ωB97M-V/SMD//B3LYP-D4 run on aqueous Al–As cleavage intermediate of Al(OH)2(H2O)-AsH2 (cluster model for AlAs) with HBr as the attacking reagent, 3 further explicit waters, etchant at 1 mol/L, its parts already together, direct path with no adduct; at this point: with the bond whole and no new group other than water on the metal finished: Al–As(leaving group) Wiberg bond index = 0.33, IAO partial charge of the central Al = 1.44 e, IAO partial charge of the leaving arsenic atom = 0.24 e